Formula  Space group  Functional  Result
monoclinic AlTe  C2/m, #12  r2SCAN+rVV10  electron effective mass parallel to the layers 0.53 m0; electron DOS mass m$_{de}$ 1.6 m0; N$_{c}$ at 300 K 4.8e+19 cm^-3; energy separation between the two lowest conduction bands 0.07 eV; m$_{h}$ 0.47 m0; in-plane hole effective mass 0.49 m0
monoclinic Cd$_{2}$Cl$_{6}$Cu  C2/m, #12  r2SCAN+rVV10  electron effective mass parallel to the layers 2.2 m0; electron DOS mass m$_{de}$ 1.6 m0; N$_{c}$ at 300 K 4.9e+19 cm^-3; separation between the lowest conduction band and the next one of the same spin 2.83 eV; ΔE from CBM to opposite-spin CBM 2.84 eV; m$_{h}$ 1.8 m0